Computed values

## substrate-free ZrO2 film 6 cation layers thick, cut parallel to the (001) plane of the monoclinic P21/c crystal, bare 2×1 supercell of 54 Å² with 1 Sn substituting for Zr, dopants in cation layer 2 from the surface
one-shot HSE06 on r2SCAN+rVV10 orbitals and geometries results
remark: the same calculation in r2SCAN+rVV10 missed its lab check
segregation energy from the film's middle (negative if favorable): -0.084 eV per Sn